Calculated properties

Formula; Space group; System; Functional; Result
TiHfCN; P4/mmm, #123; -; DFT (PBE); "lattice parameter a 3.135 Å; lattice constant c 4.502 Å"
In2SbBi; P4mm; -; PBE+D3(BJ); "lattice parameter a 4.866 Å; lattice constant c 4.812 Å"
GaAl₅P₃As₃; P3m1, #156; -; DFT (r2SCAN); "lattice parameter a 3.943 Å; lattice constant c 19.30 Å"
PbSnSSe; R3m, #160; point defect In(Sn), 1 in 7; DFT (PBEsol); "lattice parameter a 4.189 Å; lattice constant c 20.41 Å; mean dopant-site bond length (CN = 6) 2.871 Å; ΔV/V (per-atom volumes) -0.594 %"